DFT results

Compound & Case & Method & Remark & Fermi level position above the Si$_{0.5}$Ge$_{0.5}$ VBM where the stable charge state changes between 0 and -2 [eV] \\
\hline
interstitial O near the interface of SiO2 on Si0.5Ge0.5(001) strained to Si & 0.9 Å into the Si0.5Ge0.5 from interface 2, bonded to 2 Si at charge 0, bonded to 2 Si at charge -2 & HISS & one site in one model; one charge is only metastable; the defect moves or rebonds away from this site; its depth differs with its charge; the same calculation in HSE06 missed its lab check & 2.65 \\